Computed values

We ran HSE06+D3 on Ba1 Ca1 Cu1 Ga1 O3 S1 (space group P4/nmm, no. 129) and found that its calculated band gap is 2.46 eV.